Simulation summary

WC predicts that layered perovskite Sr₂TiO₄ ([110] axis strained uniaxially by +4.5%) (remark: doubtful) has an electron effective mass of 0.62 m_0. r2SCAN predicts that AgC₂N₃ (#62) (biaxial ε∥ = -3%, (001) plane) (remark: doubtful) has an electron effective mass of 0.79 m_0. HSE06 gives Mg₂Hg₂S₃Se (#35) an electron effective mass of 0.17 m_0. optB86b-vdW predicts that C₆H₁₄N₂O₁₀ (#2) has an electron effective mass of 5.07 m_0. LDA predicts that Pb₂Lu₂O₅ (#123) (with the lattice vectors of Ba₂Lu₂O₅) has an electron effective mass of 0.26 m_0. TASK gives InBiSe₂ (#160) ([1-100] axis strained uniaxially by +0.5%) an electron effective mass of 0.27 m_0. HSE12 gives AlN (Fm-3m) (-1% uniaxial strain along [110]) (remark: doubtful) an electron effective mass of 0.39 m_0. r2SCAN+D3(BJ) predicts that CF4 (Fdd2) has an electron effective mass of 0.67 m_0.